Formula & Case & Theory & Remark & Result \\
\hline
bare Si(001)-(2×1) surface, biaxial strain +3.0% & reaction As (adatom) + Si (top layer) → As (top layer) + Si (adatom) (an adatom's exchange into the top layer), 2.51 nm² slab cell & r2SCAN+rVV10 & not checked against measurements; a bare dimer is flat rather than buckled in some state; a structure isn't fully relaxed; its electronic state is in doubt; on this stretched face a flat dimer may be lower & activation barrier 1.16 eV; reverse barrier 1.49 eV \\
low-density a-InGaZnO$_{4}$ (ρ = 5.24 g/cm³) & In atom (neighbours O at 2.12, 2.18, 2.19, 2.28 and 2.50 Å; H at 1.83 Å; nearest metal Ga at 2.92 Å; 1.83 Å from the defect) at interstitial H (charge -1; as H on metal; nearest metals In at 1.8 Å, Zn at 2.0 Å, Zn at 2.4 Å, Zn at 2.5 Å and In at 3.2 Å) & r2SCAN ΔSCF & not checked against measurements; a learned potential made the glass; usually not the lowest form at this charge; without the cell's charged background, about 0.2 eV higher per unit of positive charge & core-level In 3d binding-energy shift (relative to its element's mean in the defect-free film) -0.29 eV \\
gaseous C2HF3 & name: trifluoroethylene & r2SCAN-D4//ωB97X-D3(BJ) & this method's mean absolute error is over its lab check's limit; the ion is at best metastable & adiabatic electron affinity -0.46 eV \\
monoclinic zirconium dioxide & nearest-neighbor H$_{\mathrm{i}}$–F$_{\mathrm{i}}$ pair, most favourable atomic arrangement for each defect charge & r2SCAN & not checked against measurements & relaxation volume (charge 0) 5.1 Å³; slope of the formation energy with tensile biaxial strain in the (001) plane (charge 0) 24 meV/%; slope of the formation energy with tensile strain under uniaxial stress along [100] (charge 0) 15 meV/% \\